Calculated properties

optB88-vdW//rev-vdW-DF2 run on SiHI(a) → SiH(a) + I(a) on the (110) face of CsCl-prototype RuSi terminated by both Ru and Si (remark: the same calculation in rev-vdW-DF2 missed its lab check; the saddle is mainly another motion than the bond's breaking) finished: energy barrier for the surface reaction from the adsorbed initial state = 0.07 eV
optB88-vdW//rev-vdW-DF2 run on reaction Mo((CH3)3CN)2(N(CH3)2)2* → Mo(CH3C(CH2)(CH3)N)((CH3)3CN)(N(CH3)2)2* + H* on Mo(110) precovered with 4.6 H per nm², A = 1.75 nm² (remark: the same calculation in rev-vdW-DF2 missed its lab check on clean surfaces' barriers) finished: energy barrier for the surface reaction from the adsorbed initial state = 0.88 eV, transition-state level on the energy profile, with the gas-phase reactant as zero = -3.74 eV, ΔE_a,app (covered − clean), with gas-phase reference states = 0.09 eV
RPBE//rev-vdW-DF2 run on the reaction SiF3CH3* → CH3* + SiF3* on Si-terminated NbSi2(10-12) (remark: the surface itself rearranges; a much lower path may exist; DFT didn't follow the whole path) finished: energy barrier for the surface reaction from the adsorbed initial state = 1.75 eV, transition-state level on the energy profile, with the gas-phase reactant as zero = 1.84 eV
r²SCAN+rVV10//rev-vdW-DF2 run on elementary step Ir(C2H5)F5* + * → IrF5* + C2H5* on Ir(111) (remark: the same calculation in rev-vdW-DF2 missed its lab check; only an estimate, as no saddle converged) finished: energy barrier for the surface reaction from the adsorbed initial state = 1.45 eV
RPBE//rev-vdW-DF2 run on decomposition TiI2* → TiI* + I* over Al-terminated γ-TiAl(110) (remark: may include the slab's own magnetism) finished: energy barrier for the surface reaction from the adsorbed initial state = 0.86 eV
rev-vdW-DF2 run on CH3CHCH2N(CH3)CH3* → CH3CCH2N(CH3)CH3* + H* on Ni/Si-terminated NiSi(111) (remark: this method missed its lab check) finished: energy barrier for the surface reaction from the adsorbed initial state = 1.22 eV
RPBE//rev-vdW-DF2 run on cyclo[CH2CH2CH2CHCH]_ads → cyclo[CH2CH2CHCHCH]_ads + H_ads at the ruthenium (10-15) surface finished: energy barrier for the surface reaction from the adsorbed initial state = 0.28 eV, transition-state level on the energy profile, with the gas-phase reactant as zero = -0.55 eV
optB88-vdW//rev-vdW-DF2 run on the reaction SiH2CH3* → CH3* + SiH2* on W(110) (remark: the same calculation in rev-vdW-DF2 missed its lab check) finished: energy barrier for the surface reaction from the adsorbed initial state = 1.05 eV